Computed values

Within harmonic transition-state theory on r2SCAN+rVV10//rev-vdW-DF2, the step AlH3Cl* + Cu* → AlH2Cl* + CuH* on the Al-terminated (001) facet of the θ phase of CuAl2 (remark: the same calculation in rev-vdW-DF2 missed its lab check on barriers; the saddle has no imaginary mode on a rigid slab) is found to have a log10 of the backward rate constant in s⁻¹ (300 °C, per site at unit coverages) of 10.3.